First-principles data

monoclinic magnesium silicon phosphide (No. 8); r²SCAN; calculated band gap E_g 0.5 eV [experimental value: MgSiP2 (chalcopyrite, I-42d): band gap = 2.03 eV]